Calculated properties

Formula; Space group; Case; Functional; Remark; Formation energy E_f [eV]
Hg₂Cd₂STe₃; Pmm2; neutral hydrogen in an interstitial position, pure-element reservoirs, 32-atom supercell; HSE06; doubtful: it includes the strain energy of another functional's geometry; 1.06
IrCr₄Mo; F4̄3m; neutral vacant molybdenum site, pure-element reservoirs, 24-atom supercell; PET-OMat-S (machine-learned potential); -; 3.13
GaAgBr₂I₂; P1; neutral helium in an interstitial position, pure-element reservoirs, 30-atom supercell; AM05; doubtful: it includes the strain energy of another functional's geometry; 0.23
NbTa₂VC₄; R3m; neutral vacant vanadium site, pure-element reservoirs, 32-atom supercell; PET-OMat-S (machine-learned potential); -; 4.04
TiW₂HfO₈; Imm2; neutral vacant oxygen site (site 1 of 4), pure-element reservoirs, 36-atom supercell; PBEsol; doubtful: the cell isn't fully relaxed; 5.72
Ga₇P₄As₂Sb; Cm; neutral vacant gallium site (site 2 of 7), pure-element reservoirs, 42-atom supercell; PBEsol; doubtful; 3.55
Y₆CaSe₈; Fm3̄m; neutral vacant calcium site, pure-element reservoirs, 60-atom supercell; r2SCAN; doubtful; 2.05
TaLi₂O₃; C2/m; neutral vacant tantalum site, pure-element reservoirs, 36-atom supercell; WC; doubtful: it includes the strain energy of another functional's geometry; -0.36
ZnBeTe₂; P4̄m2; neutral hydrogen in an interstitial position, pure-element reservoirs, 32-atom supercell; r2SCAN; -; 1.80
Al8P2As3Sb3; Cm; neutral Al vacancy (site 1 of 8), 32-atom cell, from the pure elements; r2SCAN+rVV10; -; 3.13
In2GaAlP4; Pm; neutral Al vacancy (site 2 of 2), 32-atom cell, from the pure elements; r2SCAN; doubtful: the cell, or its vacuum, may be too small for this result; 4.16
AgPt₉Y₂; P4/mmm; neutral yttrium-on-platinum antisite defect (site 4 of 4), pure-element reservoirs, 24-atom supercell; HSE06; doubtful: it includes the strain energy of another functional's geometry; -2.11
Pt₂IrCr; P4/mmm; neutral iridium-on-chromium antisite defect, pure-element reservoirs, 32-atom supercell; MACE-MPA-0 (machine-learned potential); -; 1.48
Ta₃HfC₂As₂; P3m1; neutral vacant carbon site (next to 6 Ta), pure-element reservoirs, 32-atom supercell; PBEsol; -; 2.17
NaLaTi2O6; R3; neutral Ti vacancy (site 2 of 2), 40-atom cell, from the pure elements; PET-OMat-S (machine-learned potential); -; 14.39
HfY₂MgO₆; R3; neutral magnesium-on-hafnium antisite defect, pure-element reservoirs, 40-atom supercell; PBEsol; -; 7.61